Computed values

compound & space group & system & method & result & experiment \\
\hline
Al$_3$Ca$_3$O$_{14}$Sn$_2$V & #150 & - & r2SCAN & lattice constant a 8.171 Å; unit cell dimension c 4.954 Å; D$_{calc}$ 4.136 g cm⁻³; nearest-neighbor distance averaged over all atoms 1.892 Å & - \\
wurtzite InN & - & +1.5% biaxial strain in the (0001) plane & r2SCAN & lattice constant a 3.604 Å; unit cell dimension c 5.659 Å; D$_{calc}$ 6.719 g cm⁻³; nearest-neighbor distance averaged over all atoms 2.180 Å; shortest bond length from In to its first coordination sphere 2.180 Å; largest In–ligand distance in the first coordination shell 2.180 Å & unstrained InN (P63mc): a = 3.54, c = 5.7 Å; unstrained InN (hexagonal, P63mc): density = 6.88 g/cm³ (298 K) \\